Br6Li2Te in R-3, no. 148; TM (remark: doubtful: it includes the strain energy of another functional's geometry); formation energy from the elements: -1.11 eV atom⁻¹